DFT results

crystal, case, theory, remark, C_Q(¹⁷O) [MHz]
amorphous InGaZnO4 of low density (5.53 g/cm³), "O atom (bonded to 1 In, 1 Ga and 1 Zn; 3.21 Å from the defect) at interstitial H (charge +1; as a hydroxyl; nearest metals Zn at 2.4 Å, Ga at 2.6 Å, Ga at 2.6 Å, In at 3.1 Å and Zn at 3.2 Å)", LAK on r²SCAN geometries, such values missed their lab check; a learned potential made the glass, 5.52